DFT results

crystal  space group  case  method  remark  net spin moment of the cell [μB]  largest spin moment on one atom [μB]
CsKF2  P4/mmm  neutral F vacancy (next to 4 Cs and 2 K), 32-atom cell  PBEsol  -  0.940  0.018
monoclinic ZrO<sub>2</sub>  P2<sub>1</sub>/c, no. 14  neutral vacant Zr site, 24-atom cell  PBE  doubtful: the moment doesn't fit the electron count, so bands are partly filled on this k-mesh  2.3  0.706